DFT-HSE06 gives alpha-AuTi (+2.25% shear strain between [110] and [001]) a min. optical phonon freq. at Γ (imag. as negative) of 105.0 cm^-1.
r2SCAN+D3(BJ) gives ZrHf2S4Te2 in No. 156 an atomic volume of 25.1 Å3/atom.
DFT-HSE06 gives ordered BeZn0.25Cd0.75Se2 in No. 1 (remark: doubtful: it includes the strain energy of another functional's geometry) a mixing energy relative to BeZnSe2 and BeCdSe2 in the Pna21 structure of 5.280 meV/atom.
DD-RSH-CAM gives SnSeS4 in No. 10 a computed band-gap energy of 1.61 eV.
SevenNet-l3i5 (machine-learned potential) gives LaZrCo2Si2 in P-3m1 a min. optical phonon freq. at Γ (imag. as negative) of 92.74 cm^-1.
PBE0 predicts that Zn2BeCdO4 in No. 121 has a computed E_g^dir of 3.418 eV, a Hill-averaged shear modulus G_H of 54.16 GPa, a Young's modulus (Voigt–Reuss–Hill average) of 144.9 GPa, a c11 of 219.0 GPa, a c12 of 133.3 GPa and a c13 of 129.5 GPa.
DFT-PBEsol predicts that Al2Sn4O11 in P-1 has a conduction-band effective mass of 0.25 m₀.
PET-OMAD-S (machine-learned potential) gives alpha-HgS an incompressibility of 24 GPa. Experiment gives HgS (P3221) a bulk modulus of 19.4 GPa (cinnabar, diamond-anvil powder XRD).